Simulation summary

compound; system; method; remark; log10 of the high-pressure-limit rate constant (cm³ molecule⁻¹ s⁻¹) at 100 °C; log10 of the high-pressure-limit rate constant (cm³ molecule⁻¹ s⁻¹) at 200 °C; log10 of the high-pressure-limit rate constant (cm³ molecule⁻¹ s⁻¹) at 300 °C; log10 of the high-pressure-limit rate constant (cm³ molecule⁻¹ s⁻¹) at 400 °C
gas-phase reaction HfCpCl3 + cyclo[OSiH2OSiH2OSiH2OSiH2] → Hf(OSiH2OSiH2OSiH2OSiH2Cl)CpCl2; "second reactant: a molecular model of a siloxane ring of four Si; surface modeled: silica"; transition-state theory with Eckart tunneling on PW6B95-D3(BJ)//ωB97X-D3(BJ); "not checked against measurements; part of the path wasn't followed, so the barrier may be higher"; -24.9; -23.3; -22.2; -21.4